DFT results

optPBE-vdW run on tetragonal Mg3La4Ag (space group P4/mmm, No. 123), V_Ag^0 defect, 32-atom cell finished: electronic DOS in a window of about ±0.4 eV centered on the Fermi energy = 1.143 states/eV per atom
HSE run on calcite-type titanium borate, Zr_Ti defect, 1 in 8 finished: electronic DOS in a window of about ±0.4 eV centered on the Fermi energy = 0.041 states/eV per atom, spin polarisation in the vicinity of the Fermi level = 91.66 %, net spin magnetic moment per cell = 8 μB, largest local magnetic moment (spin contribution) = 1.475 μB
r²SCAN run on B20 PtAl (space group P213), Ir substituting for Pt, 1 in 16 finished: electronic DOS in a window of about ±0.4 eV centered on the Fermi energy = 0.276 states/eV per atom
rev-vdW-DF2 run on hexagonal CaRh6As4 (space group P-6m2, No. 187) finished: electronic DOS in a window of about ±0.4 eV centered on the Fermi energy = 0.478 states/eV per atom